Calculated properties

We ran DFT-PBEsol on ordered Hf0.25Ti0.75S2 in R-3m, No. 166 and found that its E_form is -1.40 eV per atom.
When a (110) slab of Zr5RuFe4 in P4/mmm, No. 123 (4.5 Å thick film) is calculated with hybrid DFT (HSE06), the DOS near EF (about ±0.2 eV) is 0.667 states/eV per atom, the DOS spin polarization near EF is -42.33 % and the maximum site-projected spin moment is 2.738 Bohr magnetons.
We ran DFT (r2SCAN) on Mo3RuFe8 in P3m1, No. 156 (remark: doubtful) and found that its DOS near EF (about ±0.4 eV) is 1.081 states/eV per atom, its DOS spin polarization near EF is -12.51 % and its maximum site-projected spin moment is 2.386 Bohr magnetons.
When arsenic substituting for nitrogen in chalcopyrite-type CuPN2 (substituted fraction x = 1/20) is calculated with DFT-PBEsol (remark: doubtful: the cell isn't fully relaxed), the energy of substitution is 3.40 eV.